Within HSE, an O vacancy with added H and F near the interface of Al2O3 on GaN(0001) (Ga-face (0001) GaN/a-Al2O3 interface 1, 0.8 Å into the Al2O3) (remark: one site in one model; a metastable level; this method missed its lab check) is found to have a (+1/0) charge transition level above the VBM of GaN of 1.44 eV. Within HSE, an O vacancy with added H near the interface of SiO2 on the polar faces of GaN (N-face (000-1) GaN/a-SiO2 interface 2, 1.4 Å into the SiO2) (remark: one site in one model; a metastable level; the passivant doesn't stay bonded at the defect; a nearby site is lower; a lower state of another sort isn't counted; this method missed its lab check) is found to have a (+2/+1) charge transition level above the VBM of GaN of 0.91 eV. Ga on Si's site near the interface of Si3N4 on the polar faces of GaN (5.6 Å into the amorphous Si3N4 from interface 1, the Ga face, (0001), of GaN against Si3N4, at a site bonded to 4 N) was studied in TASK (remark: one site in one model; the glass itself may hold the carrier; includes a wider rearrangement of the stack; involves a charge at which the stack's own anions bond to each other; its depth differs with its charge; the same calculation in HSE06 missed its lab check), where its (+1/-1) charge transition level above the VBM of GaN equals 0.91 eV.